| Formula | Space group | Theory | Energy of mixing from RaO and RaS in the P63/mmc structure [meV/atom] |
|---|---|---|---|
| Ra4S3O | C2/m | r2SCAN+D4 | 87.31 |